Calculated properties

formula & case & method & remark & result \\
\hline
substitutional Li on the Ru site in amorphous Ru₈₀P₂₀ & mean over sites & r²SCAN & not checked against measurements; a learned potential made the glass; only 2 sites gave a value; sites were chosen for an easy hop of the host's atom & defect-pair binding energy with a neighbouring V_Ru (positive: attractive, negative: repulsive) 0.12 eV; E_m (hop into adjacent Ru vacancy) 0.45 eV \\
Li on Ru's site in amorphous Ru70Ta30 & mean over sites & r²SCAN & not checked against measurements; a learned potential made the glass; only 2 sites gave a value; sites were chosen for an easy hop of the host's atom & defect-pair binding energy with a neighbouring V_Ru (positive: attractive, negative: repulsive) 0.03 eV; E_m (hop into adjacent Ru vacancy) 0.11 eV \\
Na on Ru's site in amorphous Ru50Ti50 & mean over sites & RPBE on r2SCAN geometries & not checked against measurements; a learned potential made the glass; only 2 sites gave a value; sites were chosen for an easy hop of the host's atom & defect-pair binding energy with a neighbouring V_Ru (positive: attractive, negative: repulsive) 0.10 eV \\
substitutional Ti on the Ru site in amorphous Ru₅₀Ti₅₀ & mean over sites & PBEsol on r2SCAN geometries & not checked against measurements; a learned potential made the glass; only 2 sites gave a value; sites were chosen for an easy hop of the host's atom & defect-pair binding energy with a neighbouring V_Ru (positive: attractive, negative: repulsive) -0.40 eV; E_m (hop into adjacent Ru vacancy) 0.48 eV \\
substitutional Li on the Ru site in amorphous Ru₅₀Zr₅₀ & mean over sites & RPBE on r2SCAN geometries & not checked against measurements; a learned potential made the glass; sites were chosen for an easy hop of the host's atom & defect-pair binding energy with a neighbouring V_Ru (positive: attractive, negative: repulsive) -0.10 eV \\